formula & system & functional & remark & result \\
\hline
gas-phase reaction HCl + cyclo[OSiH2OSiH2OSiH2] → HOSiH2OSiH2OSiH2Cl & second reactant: a molecular model of a siloxane ring of three Si; surface modeled: silica & CCSD(T)//ωB97X-D3(BJ) & not checked against measurements & enthalpy of reaction at 298 K -2.3 kJ mol⁻¹ \\
gas-phase reaction RuF6 + H2 → RuHF5 + HF & - & ωB97M-V//PBE0-D3(BJ) & not checked against measurements; a species has a lower, rearranged form & reaction enthalpy at 298 K -56.7 kJ mol⁻¹; Gibbs free energy of reaction at 298 K and 1 bar -72 kJ mol⁻¹; Gibbs free energy of reaction at 500 K and 1 bar -81 kJ mol⁻¹; Gibbs free energy of reaction at 700 K and 1 bar -89 kJ mol⁻¹ \\
the gas-phase reaction SiHMe(OEt)2 + NH3 → SiH(NH2)(OEt)2 + CH4 & - & ωB97M-V//PBE0-D3(BJ) & - & reaction enthalpy at 298 K -66.7 kJ mol⁻¹; Gibbs free energy of reaction at 298 K and 1 bar -65 kJ mol⁻¹; Gibbs free energy of reaction at 500 K and 1 bar -64 kJ mol⁻¹; Gibbs free energy of reaction at 700 K and 1 bar -63 kJ mol⁻¹ \\
the gas-phase ligand exchange Pt(MeCp)(CH3)3 + AlI3 → Pt(MeCp)(CH3)2I + Al(CH3)I2 & - & PW6B95-D3(BJ)//ωB97X-D3(BJ) & not checked against measurements & enthalpy of reaction at 298 K 11.2 kJ mol⁻¹ \\
gas-phase reaction HfCp2(NMe2)2 → HfCp2H(NMe2) + MeN=CH2 & - & ωB97M-V//PBE0-D3(BJ) & not checked against measurements & reaction enthalpy at 298 K 150.6 kJ mol⁻¹; Gibbs free energy of reaction at 298 K and 1 bar 96 kJ mol⁻¹; Gibbs free energy of reaction at 500 K and 1 bar 58 kJ mol⁻¹; Gibbs free energy of reaction at 700 K and 1 bar 21 kJ mol⁻¹ \\
gas-phase reaction Mo(OEt)4 → Mo(OH)(OEt)3 + C2H4 & - & PBE0-D3(BJ) & not checked against measurements; a ground state's spin is unsure & reaction enthalpy at 298 K 77.9 kJ mol⁻¹; entropy of reaction, ΔS$_{rxn}$ (T = 298 K, P = 1 bar) 178 J/(mol K) \\
the gas-phase ligand exchange Rh(hfac)(CO)2 + Al(CH3)3 → Rh(CH3)(CO)2 + Al(hfac)(CH3)2 & hfac: hexafluoroacetylacetonate & ωB97M-V//ωB97X-D3(BJ) & not checked against measurements & enthalpy of reaction at 298 K -33.8 kJ mol⁻¹; reaction free energy ΔG at 100 °C and 1 bar -39.5 kJ mol⁻¹; reaction free energy ΔG at 200 °C and 1 bar -41.4 kJ mol⁻¹; reaction free energy ΔG at 300 °C and 1 bar -43.3 kJ mol⁻¹; reaction free energy ΔG at 400 °C and 1 bar -45.3 kJ mol⁻¹ \\
gas-phase reaction SnMe3(NHMe) → SnHMe3 + HN=CH2 & - & PBE0-D3(BJ) & not checked against measurements & reaction enthalpy at 298 K 113.3 kJ mol⁻¹; entropy of reaction, ΔS$_{rxn}$ (T = 298 K, P = 1 bar) 141 J/(mol K) \\